First-principles data

Ag2S3 (space group Fdd2), (100) surface, 9.0 Å film by WC => calculated E$_{g}$^dir 0.805 eV
Cd$_{2}$ZnS$_{2}$Te(100) (space group Imm2, No. 44), 8.3 Å thick film by r2SCAN-L => calculated E$_{g}$^dir 1.702 eV
AcFBrI (space group R3m, No. 160) by HSE06+D3(BJ) => calculated E$_{g}$^dir 4.599 eV
KHO (space group P21/c), (010) surface, 9.8 Å film by TASK (remark: doubtful: the result may have an error that comes from the set-up or the analysis) => calculated E$_{g}$^dir 3.927 eV
FrAuSe (space group Cmcm, No. 63) by HSE06 => calculated E$_{g}$^dir 2.542 eV
BaHfP2 (space group R-3m), (11-20) surface, 7.8 Å film by HSE12 => calculated E$_{g}$^dir 1.058 eV
MoReS$_{4}$ (space group Pm, No. 6) by HSEsol => calculated E$_{g}$^dir 1.186 eV, harmonic average of the effective mass of holes over crystal directions 0.895 m₀
MgHfO$_{3}$(10$\bar{1}$1) (space group R$\bar{3}$, No. 148), 4.4 Å thick film by PBEsol => calculated E$_{g}$^dir 4.030 eV